First-principles data

Crystal  Space group  System  Theory  Remark  Result
SnSi5Ge6  P2  neutral Si vacancy (site 1 of 3), 24-atom cell  HSE06  -  calculated gap between the highest occupied and lowest unoccupied levels 0.000 eV
FrGaP  #71  point defect V_Fr×, pure-element reservoirs, 30-atom supercell  HSE06  doubtful: it includes the strain energy of another functional's geometry  formation enthalpy 1.55 eV
K2BaCuN6O12  Fmmm  -  r²SCANh  -  calculated widest band gap in the vicinity of the Fermi level 1.921 eV; calculated gap between the highest occupied and lowest unoccupied levels 1.921 eV; maximum local spin moment 0.627 μB
CoY2Zn  #225  (1 1 0)-oriented surface, 4.8 Å slab  PBEsol  -  average DOS within approximately ±0.2 eV of the Fermi level 1.044 states/eV per atom
LiO8W2Yb  #13  point defect V_O× (site 3 of 4), simulation box of 48 atoms  PBEsol  -  maximum displacement of a host atom from its unrelaxed position 0.520 Å
Hf2TiRh2NiAl3  Amm2  Ge substituting for Al (10-fold site), 1 in 9  r2SCAN  -  lattice constant a 3.210 Å; lattice parameter b 12.35 Å; unit-cell edge length c 7.155 Å; average of the 2 shortest interatomic distances from the doping site 2.368 Å; volume change per atom -0.154 %
Cu2CdSnTe4  I-42m  W substituting for Cd, 1 in 4  r²SCAN+rVV10  -  substitution energy 3.50 eV
YZn2Zr  #225  -  HSE06  -  calculated electronic band gap 0.00 eV